Calculated properties

Q: What does HSE give for TiTaCu (P4/nmm)?
A: The density of states within about 0.4 eV of the Fermi level is 0.749 states/eV per atom.

Task: estimate the r2SCAN+SOC result for Be_{Co} in gamma′-TaCo3 (dopant: Be, 16.7%).
Answer: density of states within about 0.4 eV of the Fermi level 0.484 states/eV per atom

Task: estimate the MS1 result for Ge substituting for Tl in Li3Tl (Fm-3m) (1 in 8).
Answer: density of states within about 0.4 eV of the Fermi level 0.366 states/eV per atom

Task: estimate the r²SCAN result for V2WB6 (P6/mmm).
Answer: density of states within about 0.4 eV of the Fermi level 0.414 states/eV per atom

Task: estimate the optPBE-vdW result for I_{Se} in MgCu2SnSe4 (P-42m) (1 of 16 replaced) (remark: doubtful: the average over energy may be far from the value at the Fermi level itself, and can even change the other way).
Answer: density of states within about 0.4 eV of the Fermi level 0.143 states/eV per atom

Q: What does LDA give for Ta substituting for Nb in 3R-NbSe2 (R3m) (14.3% Ta) (remark: doubtful: the cells may differ in a second way, such as a distortion that only some of them made, so their differences needn't come from the stated change)?
A: The density of states within about 0.4 eV of the Fermi level is 0.704 states/eV per atom.

Task: estimate the r²SCAN result for In_{Au} (site 4 of 4) in Mn2Au9Ag (P4/mmm) (1 of 18 replaced) (remark: not the ground state).
Answer: density of states within about 0.4 eV of the Fermi level 0.328 states/eV per atom, spin polarisation near the Fermi level -21.62 %, net spin moment of the cell 18.21 μB and largest spin moment on one atom 4.475 μB

Q: What does r²SCAN give for neutral N_{i} in Sr6N2OF3 (C2/m) (calculated in a cell of 36 atoms)?
A: The density of states within about 0.4 eV of the Fermi level is 0.002 states/eV per atom.

Q: What does N12 give for Sb_{S} (site 1 of 7) in TaMo3S7Te (P3m1) (1 of 28 replaced)?
A: The density of states within about 0.4 eV of the Fermi level is 0.210 states/eV per atom.

Q: What does BEEF-vdW give for a neutral Mo interstitial in MoPd12 (Im-3) (26-atom cell)?
A: The density of states within about 0.4 eV of the Fermi level is 1.009 states/eV per atom.

Q: What does r2SCAN-L give for Sb_{Se} (next to 1 Cu, 2 Mn and 1 Rh) in CuMnRhSe4 (Imma) (1 of 16 replaced) (remark: not the ground state)?
A: The density of states within about 0.4 eV of the Fermi level is 0.377 states/eV per atom, the spin polarisation near the Fermi level is 34.24 %, the net spin moment of the cell is 11.78 μB and the largest spin moment on one atom is 3.313 μB.

Q: What does GGA-PBEsol give for neutral Ta_{Pd} in Ta2Pd (Fmmm) (calculated in a cell of 27 atoms)?
A: The density of states within about 0.4 eV of the Fermi level is 0.819 states/eV per atom.

Task: estimate the r²SCAN result for Ag2PO4 (I4/mmm).
Answer: density of states within about 0.4 eV of the Fermi level 0.391 states/eV per atom

Q: What does GGA-PBEsol give for Al_{Ga} (site 2 of 3) in Mg2NiGa8 (Cmmm) (1 of 24 replaced)?
A: The density of states within about 0.4 eV of the Fermi level is 0.365 states/eV per atom.

Q: What does r2SCAN+rVV10 give for neutral Y_{Al} (12-fold site) in YMn2Al5 (I4/mmm) (calculated in a cell of 32 atoms)?
A: The density of states within about 0.4 eV of the Fermi level is 0.455 states/eV per atom, the spin polarisation near the Fermi level is -23.51 % and the largest spin moment on one atom is 3.429 μB.

Task: estimate the r2SCAN+D3(BJ)-ATM result for I_{Br} in Cs2OsCl5Br (I4mm) (1 of 4 replaced) (remark: doubtful: the cells may differ in a second way, such as a distortion that only some of them made, so their differences needn't come from the stated change).
Answer: density of states within about 0.4 eV of the Fermi level 0.314 states/eV per atom and spin polarisation near the Fermi level -97.45 %

Q: What does GGA-PBEsol give for Ag substituting for Au in purple plague (AuAl2) (Fm-3m) (1 in 8)?
A: The density of states within about 0.4 eV of the Fermi level is 0.294 states/eV per atom.

Q: What does HSEsol give for neutral V_{Ga} in Ti4GaC2 (Cmcm) (calculated in a cell of 42 atoms)?
A: The density of states within about 0.4 eV of the Fermi level is 0.412 states/eV per atom.

Q: What does r²SCAN give for MgPd7Sb2As2 (C2/m)?
A: The density of states within about 0.4 eV of the Fermi level is 0.415 states/eV per atom.

Q: What does r²SCAN give for Ga_{Si} (3-fold site) in Hf3Cu4Si4 (C2/m) (1 of 12 replaced)?
A: The density of states within about 0.4 eV of the Fermi level is 0.357 states/eV per atom.

Task: estimate the GGA-PBEsol result for neutral C_{i} in Sc3Ga (Pm-3m) (calculated in a cell of 32 atoms).
Answer: density of states within about 0.4 eV of the Fermi level 1.164 states/eV per atom

Task: estimate the LDA result for Ta_{Ge} in Ni2Ge (P6_3/mmc) (dopant: Ta, 16.7%).
Answer: density of states within about 0.4 eV of the Fermi level 0.527 states/eV per atom

Task: estimate the r²SCAN result for a neutral Te vacancy (next to 6 Y) in CaY2Te3 (P-3m1) (24-atom cell).
Answer: density of states within about 0.4 eV of the Fermi level 0.493 states/eV per atom

Task: estimate the HSE result for S substituting for O in Fe3AuO (Cmcm) (1 in 6).
Answer: density of states within about 0.4 eV of the Fermi level 0.238 states/eV per atom, spin polarisation near the Fermi level -20.97 %, net spin moment of the cell 62.08 μB and largest spin moment on one atom 3.490 μB